First-principles data

Si₄₀C₄₄H₆₀ model of a-SiC:H at 42 at% H, reaction Si-C + H2S → Si-SH + H-C of one molecule with one Si-C bond, at one 1.9 Å bond picked for a low transition state, with the attacked Si bonded to 4 C, and the leaving C to 4 Si at angles of 84°, 104° and 136° to the bond; transition-state theory on r2SCAN+rVV10 (remark: not checked against measurements; the glass is a bond-switching model; rough, as the saddle's unstable mode wasn't resolved; no tunnelling or back reaction); log10(A/s⁻¹) at 900 °C (ZPE term included in A) 12.3
a-SiO₂ with OH:Si = 1:6 (Si₃₆O₇₅H₆ cell), reaction Si-OH + HBr → Si-Br + H2O of one molecule with one Si-OH bond, at one 1.61 Å bond picked as typical, with the attacked Si bonded to 4 O, and the leaving O to 1 H and 1 Si at an angle of 121° to the bond; transition-state theory on r2SCAN+rVV10 (remark: not checked against measurements; the glass is a bond-switching model; the highest of 2 saddles; a higher saddle may lie on the way; no tunnelling or back reaction); log10(A/s⁻¹) at 25 °C (ZPE term included in A) 10.3; log10(k/s⁻¹) at 400 °C, with the molecule already next to the bond 0.7; log10(A/s⁻¹) at 400 °C (ZPE term included in A) 11.2; log10(k/s⁻¹) at 900 °C, with the molecule already next to the bond 5.4; log10(A/s⁻¹) at 900 °C (ZPE term included in A) 11.5
amorphous SiOₓ with x = 1.5 (modelled as Si44O66), reaction Si-Si + H2 → Si-H + H-Si of one molecule with one Si-Si bond, at one 2.41 Å bond picked as typical, with the attacked Si bonded to 4 Si, and the leaving Si to 2 O and 2 Si at angles of 102°, 110° and 118° to the bond; transition-state theory on r2SCAN+rVV10 (remark: not checked against measurements; the glass is a bond-switching model; other bonds change too; no tunnelling or back reaction); log10(A/s⁻¹) at 25 °C (ZPE term included in A) 9.9; log10(k/s⁻¹) at 400 °C, with the molecule already next to the bond -7.8; base-10 logarithm of the per-bond reaction rate in s⁻¹ under equilibrium with the gas phase (p = 1 bar, T = 400 °C) -10.1; log10(A/s⁻¹) at 400 °C (ZPE term included in A) 9.6; log10(k/s⁻¹) at 900 °C, with the molecule already next to the bond -0.6; base-10 logarithm of the per-bond reaction rate in s⁻¹ under equilibrium with the gas phase (p = 1 bar, T = 900 °C) -3.0
a-GeSe₂, reaction Ge-Se + HF → Ge-F + H-Se of one molecule with one Ge-Se bond, at one 2.38 Å bond picked as typical, with the attacked Ge bonded to 4 Se, and the leaving Se to 2 Ge at an angle of 80° to the bond; transition-state theory on r2SCAN+rVV10 (remark: not checked against measurements; a learned potential made the glass; no tunnelling or back reaction); log10(A/s⁻¹) at 900 °C (ZPE term included in A) 12.6